formula  symmetry  system  functional  result
ordered Cd₀.₇₅Zn₀.₂₅Se  P3m1  in the Cd₃ZnS₄ lattice  r2SCAN  average nearest-neighbor distance 2.471 Å; average Se-site bond length (4 nearest neighbors) 2.498 Å
BaPdAlIn  R3m  on the lattice of BaPdZnIn  r2SCAN  average nearest-neighbor distance 2.891 Å; average Al-site bond length (6 nearest neighbors) 2.727 Å
TiPtCu₄  F-43m  shear strain of +1.5% between the [110] and [001] directions  r2SCAN  average nearest-neighbor distance 2.500 Å; d_min(Pt–first shell) 2.773 Å; distance from Pt to its farthest first-shell neighbor 2.945 Å
SrCu₂Sn₂  C2/m  uniaxially strained by +2% along [001], zero transverse strain  r2SCAN  average nearest-neighbor distance 2.731 Å; d_min(Sr–first shell) 3.203 Å; distance from Sr to its farthest first-shell neighbor 3.858 Å
KAgZnS₂  P2/c  in the KAgCdS₂ lattice  r2SCAN  average nearest-neighbor distance 2.545 Å; average Zn-site bond length (4 nearest neighbors) 2.449 Å
GaSiO₃  P-31m  shear strain of +1.5% between the [0001] and [11-20] directions  r2SCAN  average nearest-neighbor distance 1.801 Å; d_min(O–first shell) 1.774 Å; distance from O to its farthest first-shell neighbor 1.913 Å
YScZn4  C2/m  on the lattice of YScAg4  PBEsol  average nearest-neighbor distance 2.818 Å; average Zn-site bond length (10 nearest neighbors) 2.952 Å
zinc diphosphide  P-3m1  in the HgP₂ lattice  r2SCAN+rVV10  average nearest-neighbor distance 2.589 Å; average Zn-site bond length (12 nearest neighbors) 3.445 Å